First-principles data

crystal & symmetry & case & functional & remark & result \\
\hline
4H-SiC & P6$_3$mc & carbon-site boron (BC), 4H polytype, quasi-cubic (k) C site, neutral, 1 unpaired electron, 1e20 defects/cm³ & PBEsol (partly with r2SCAN force constants) + T-matrix and Boltzmann transport & the same calculation in r2SCAN missed its lab check; leaves out scattering by the defect's spin or reorientation; rough, as its electronic state depends on the k-points; the force constants are rough; sensitive to a small gap between the defect's levels & mean defect scattering rate of 2 THz phonons 0.45 ns⁻¹; mean defect scattering rate of 3 THz phonons 2.3 ns⁻¹; mean defect scattering rate of 4 THz phonons 7.8 ns⁻¹; mean defect scattering rate of 6 THz phonons 47 ns⁻¹; mean defect scattering rate of 8 THz phonons 76 ns⁻¹; mean defect scattering rate of 12 THz phonons 64 ns⁻¹ \\
low-density a-InGaZnO$_4$ (ρ = 5.24 g/cm³) & - & Ga atom (bonded to 4 O; 3.77 Å from the defect) at interstitial H (charge -1; as H on metal; nearest metals Ga at 1.6 Å, Ga at 2.5 Å, In at 2.7 Å, Ga at 3.2 Å and Ga at 3.8 Å) & r²SCAN & such values missed their lab check; a learned potential made the glass; usually not the lowest form at this charge & ⁷¹Ga quadrupole coupling constant (C_Q) 14.1 MHz; electric-field-gradient (EFG) asymmetry η 0.79 \\
gas-phase reaction Sn(OMe)4 + HF → SnF(OMe)3 + MeOH & - & - & transition-state theory on PBE0-D3(BJ) & not checked against measurements; the saddle lies below the separated products; the reactants first form a complex; the barrier from the reactants' complex may be much higher & lg(k′/s⁻¹) at 200 °C and 100 Pa coreactant partial pressure, pseudo-first-order 6.6; lg(k′/s⁻¹) at 300 °C and 100 Pa coreactant partial pressure, pseudo-first-order 6.0; lg(k′/s⁻¹) at 400 °C and 100 Pa coreactant partial pressure, pseudo-first-order 5.5 \\
clean W(110) & - & ordered monolayer of the thiol C12H26S (R-SH → RS* + ½ H2, R = dodecyl), 3.54 molecules per nm², 1 per cell & r2SCAN+rVV10 on rev-vdW-DF2 geometries & this kind of calculation missed its lab check; such changes were mostly too negative & work function shift ΔΦ on coating -1.88 eV \\